First-principles data

Q: What does r2SCAN with HSE06 band edges give for N on O's site in Sr2AlNbO6 [Fm-3m]?
A: The E_ZPL (electron capture, initial charge 0) is 2.93 eV, the relaxation energy E_rel (electron capture, initial charge 0) is 1.17 eV, the mean energy of the phonons coupled to electron capture by a center of charge 0 is 64 meV, the Huang–Rhys factor S (lower bound, electron capture, q = 0) is 18.3, the classical electron capture barrier for charge state 0 is 0.65 eV and the vertical emission energy for radiative electron capture by the 0 state is 1.75 eV.

Task: estimate the r2SCAN+rVV10 with HSE06 band edges result for a gallium vacancy (V(Ga)) in GaSe [C2/m] (4i Wyckoff site with reduced coordinates (0.25, 0, 0.7)) (remark: further charges may be stable).
Answer: E_ZPL (electron capture, initial charge +1) 1.64 eV and relaxation energy E_rel (electron capture, initial charge +1) 1.72 eV